crystal & space group & system & method & result \\
\hline
Zn₇HgSe₄S₄ & Pm, no. 6 & under biaxial strain of +1% in the (001) plane & Stillinger-Weber (force field) & energy relative to the unstrained structure 1.927 meV atom⁻¹; mean in-plane stress σ∥ (positive = tensile) 1.387 GPa \\
GST-124 (GeSb₂Te₄) & - & nanosheet, in-plane strain: +0.75%, biaxial & PBEsol & energy relative to the unstrained structure 0.822 meV atom⁻¹; avg. in-plane σ2D (tension > 0) 0.831 N/m \\
ordered LiCl₀.₈Br₀.₂ & Immm, no. 71 & under biaxial strain of -1.2% in the (010) plane & CHGNet 0.3.0+D3(BJ) (machine-learned potential) & energy relative to the unstrained structure 1.217 meV atom⁻¹; mean in-plane stress σ∥ (positive = tensile) -0.955 GPa \\
W3Mo4 & R3m & -0.75% uniaxial strain along [0001] & PET-OMAD-S (machine-learned potential) & energy relative to the unstrained structure 0.680 meV atom⁻¹; uniaxial stress σ (positive in tension) -1.954 GPa \\